Simulation summary

Task: estimate the HSE06 on r2SCAN geometries result for an O atom (bonded to 1 In, 1 Ga and 2 Zn at 1.88 to 2.33 Å) in amorphous indium gallium zinc oxide with an atomic ratio of In:Ga:Zn = 2:3:1 (melt-quench model no. 2, without defects) (remark: such values missed their lab check; a learned potential made the glass).
Answer: ¹⁷O NMR quadrupolar coupling parameter C_Q 2.60 MHz

Q: What does LAK on r2SCAN geometries give for an O atom (bonded to 1 In, 1 Ga and 2 Zn; 3.59 Å from the defect) at an O vacancy holding one H (charge -1; as H on metal; the missing O was bonded to 1 In and 2 Ga; nearest metals Ga at 1.4 Å, In at 1.9 Å, Ga at 2.1 Å, In at 3.4 Å and Ga at 3.5 Å) in amorphous In-Ga-Zn oxide (In:Ga:Zn = 1:4:1) (remark: such values missed their lab check; a learned potential made the glass; metals trap two of the electrons, and in HSE06 such forms are almost never as stable as charge +1)?
A: The ¹⁷O NMR quadrupolar coupling parameter C_Q is -3.26 MHz.